crystal, space group, case, method, result
GeAs2S2Te2, I-4m2, -, DFT-PBEsol, mean atomic volume 24 Å3/atom
Mo2SSe3, -, sheet, LAK, calculated bandgap 1.8 eV